First-principles data

In5GaAsP2Sb3 (space group Pm)
functional: DFT-PBEsol
excess enthalpy over a mechanical mixture of Pm In5GaAs3Sb3 and Pm In5GaP3Sb3: 4.076 meV atom⁻¹